Computed values

A nitrogen interstitial (Nᵢ) in CuAl₂ [I4/mcm] (θ phase, 96-atom host supercell) was studied in r2SCAN, where its nearest N–Al separation equals 1.89 Å, its coordination number of N equals 4, its V_rel equals 6.1 Å³, its lowest eigenvalue of the elastic dipole tensor equals 0.7 eV, its intermediate eigenvalue of the elastic dipole tensor equals 6.4 eV and its maximum principal value of the elastic dipole P_ij equals 6.4 eV.